Compound & Space group & System & Theory & Remark & Result \\
\hline
Al & No. 225 & molybdenum atoms randomly occupying aluminum lattice sites, concentration of 2.9 per 100 host sites, no thermal vibrations, isotropic average & LDA + Kubo-Greenwood on PBEsol geometries & - & ρ_res 20.4 μΩ·cm; ρ_res/c (c = defect concentration) 7.1 μΩ cm per % of sites \\
TiSi2 & No. 70 & silver atoms randomly occupying titanium lattice sites, concentration 19% on the titanium sublattice, 6.2 per 100 sites overall, frozen ions, orientationally averaged & r2SCAN + Kubo-Greenwood on PBEsol geometries & - & ρ_res 176 μΩ·cm; ρ_res/c (c = defect concentration) 28 μΩ cm per % of sites \\
amorphous-phase W72B18N10 & - & static configuration from a melt quench & LDA + Kubo-Greenwood on PBEsol geometries & the same calculation in r2SCAN missed its lab check on glasses; a learned potential made the glass & residual dc resistivity 155 μΩ·cm \\
W & No. 229 & zinc atoms randomly occupying tungsten lattice sites, concentration of 6.0 per 100 host sites, no thermal vibrations, isotropic average & LDA + Kubo-Greenwood on PBEsol geometries & spin-orbit coupling, which is left out, would probably raise it & ρ_res 47.3 μΩ·cm; ρ_res/c (c = defect concentration) 7.9 μΩ cm per % of sites \\
Rh & No. 225 & antimony atoms randomly occupying rhodium lattice sites, concentration of 2.9 per 100 host sites, no thermal vibrations, isotropic average & r2SCAN + Kubo-Greenwood on PBEsol geometries & - & ρ_res 10.6 μΩ·cm; ρ_res/c (c = defect concentration) 3.7 μΩ cm per % of sites \\
Al3Sc & No. 221 & silver atoms randomly occupying aluminum lattice sites, concentration 8% on the aluminum sublattice, 5.8 per 100 sites overall, frozen ions, orientationally averaged & PBEsol + Kubo-Greenwood & - & ρ_res 33.6 μΩ·cm; ρ_res/c (c = defect concentration) 5.8 μΩ cm per % of sites \\
CuAl2 & No. 140 & zirconium atoms randomly occupying aluminum lattice sites, concentration 9% on the aluminum sublattice, 6.2 per 100 sites overall, frozen ions, orientationally averaged & PBEsol + Kubo-Greenwood & many defects may have changed form on relaxing; not fully relaxed & ρ_res 69.7 μΩ·cm; ρ_res/c (c = defect concentration) 11 μΩ cm per % of sites \\
CoAl & No. 221 & C atoms dispersed at random in the lattice interstices, 11.8 for every 100 sites of the host lattice, starting from ferromagnetic order, stationary atoms, mean over transport directions, conductivities of both spins summed & r2SCAN + Kubo-Greenwood on PBEsol geometries & not checked against measurements; spin mixing could raise it; a cell changed shape, which a film might not allow; not fully relaxed; this functional tends to overestimate metals' moments & ρ_res 169 μΩ·cm; ρ_res/c (c = defect concentration) 14 μΩ cm per % of sites \\
Ru & No. 194 & tungsten atoms randomly occupying ruthenium lattice sites, concentration of 3.1 per 100 host sites, no thermal vibrations, isotropic average & PBEsol + Kubo-Greenwood & - & ρ_res 4.5 μΩ·cm; ρ_res/c (c = defect concentration) 1.4 μΩ cm per % of sites \\
amorphous-phase W36Si24C40 & - & static configuration from a melt quench & LDA + Kubo-Greenwood on PBEsol geometries & the same calculation in r2SCAN missed its lab check on glasses; glasses richer in Si come out far too low; some light atoms bonded to each other; a learned potential made the glass & residual dc resistivity 246 μΩ·cm \\
Mo & No. 229 & hafnium atoms randomly occupying molybdenum lattice sites, concentration of 12.0 per 100 host sites, no thermal vibrations, isotropic average & r2SCAN + Kubo-Greenwood on PBEsol geometries & - & ρ_res 11.8 μΩ·cm; ρ_res/c (c = defect concentration) 0.98 μΩ cm per % of sites \\